Calculations on the reaction Si-O + NH3 → Si-NH2 + H-O of one molecule with one Si-O bond in amorphous SiO2 (low density) (attack on Si bonded to 4 O, cleaving one typical 1.63 Å bond to O that bridges 2 Si at 136°) with r²SCAN+rVV10 (remark: this method missed its lab check on reaction energies; the glass is a bond-switching model) yield a free energy of reaction (each gas at 1 bar, 25 °C) of 1.41 eV, a free energy of reaction (each gas at 1 bar, 400 °C) of 2.02 eV and a free energy of reaction (each gas at 1 bar, 900 °C) of 2.80 eV.
Calculations on the reaction Si-O + H2S → Si-SH + H-O of one molecule with one Si-O bond in borophosphosilicate glass (BPSG) with 3 B and 2 P atoms per 14 Si atoms (Si28B6P4O75 cell) (scissile bond 1.66 Å, one site picked for a low-lying TS, Si reaction center bound to 4 O, departing O bound to 1 P and 1 Si at 123° from the scissile bond) with r²SCAN+rVV10 (remark: this method missed its lab check on reaction energies; the glass is a bond-switching model; other bonds change too; includes a lasting rearrangement of the glass) yield a free energy of reaction (each gas at 1 bar, 25 °C) of 0.71 eV, a free energy of reaction (each gas at 1 bar, 400 °C) of 1.33 eV and a free energy of reaction (each gas at 1 bar, 900 °C) of 2.12 eV.
Calculations on the reaction Mg-O + HCl → Mg-Cl + H-O of one molecule with one Mg-O bond in a-MgSiO3 (at a representative 2.1 Å Mg–O bond, with the attacked Mg coordinated by 5 O, and the leaving O by 1 Si and 3 Mg at 89°, 94° and 141° to that bond) with r²SCAN+rVV10 (remark: this method missed its lab check on reaction energies; a learned potential made the glass; other bonds change too; the search is unsure in glasses with a metal; the molecule falls apart with no barrier; includes a settling of the glass itself) yield a free energy of reaction (each gas at 1 bar, 25 °C) of 0.52 eV, a free energy of reaction (each gas at 1 bar, 400 °C) of 1.14 eV and a free energy of reaction (each gas at 1 bar, 900 °C) of 1.96 eV.
Calculations on the reaction Ge-S + H2 → Ge-H + H-S of one molecule with one Ge-S bond in a-GeS2 (attack on Ge bonded to 4 S, cleaving one typical 2.26 Å bond to S that bridges 2 Ge at 83°) with r²SCAN+rVV10 (remark: this method missed its lab check on reaction energies; a learned potential made the glass) yield a free energy of reaction (each gas at 1 bar, 25 °C) of 0.87 eV, a free energy of reaction (each gas at 1 bar, 400 °C) of 1.31 eV and a free energy of reaction (each gas at 1 bar, 900 °C) of 1.89 eV.